First-principles data

With PBE0-D3(BJ), we obtain for gaseous Os(CO)3 a d_min(Os-C), central atom to ligand of 1.805 Å, a r_max(Os–C), central atom to ligand of 1.913 Å, an intrinsic atomic orbital partial charge on the central osmium of 0.20 e and a q(Os) of the central atom from Bader analysis of 0.64 e. With r2SCAN+rVV10, we obtain for the reaction Hf-N + HF → Hf-F + H-N of one molecule with one Hf-N bond in amorphous Hf2Si2O5N2 (at one 2.33 Å bond picked for a low transition state, with the attacked Hf bonded to 3 N and 2 O, and the leaving N to 2 Si and 2 Hf at angles of 85°, 87° and 141° to the bond) (remark: this method missed its lab check on reaction energies; a learned potential made the glass; other bonds change too; the search is unsure in glasses with a metal; the molecule falls apart with no barrier; the attacked bond doesn't fully break) an energy of reaction from the separated gas molecule and glass, negative when energetically favored of -1.61 eV. Calculations on CHCC* → CH* + C2* on Si-terminated NbSi₂(10-12) with harmonic transition-state theory on r2SCAN+rVV10//rev-vdW-DF2 (remark: the same calculation in rev-vdW-DF2 missed its lab check on barriers) yield a log10 of the site-normalized backward rate constant in s⁻¹ at unit coverages, 300 °C of 3.8. With HSE06 + transition-state theory with a kT/h prefactor, we obtain for host-network oxygen near the interface of a-In₃GaZn₂O₈ covered by a-HfO₂ (1.2 Å into the amorphous HfO2 from interface 2, total charge +1, reaction: O-H → H on another O, sought towards the channel's middle) (remark: one path at one site in one model; not checked against measurements) a log10 of the zero-point-energy-corrected forward reaction frequency in Hz (s⁻¹) at 125 °C of 10.9 and a log10 of the zero-point-energy-corrected forward reaction frequency in Hz (s⁻¹) at 400 °C of 12.0.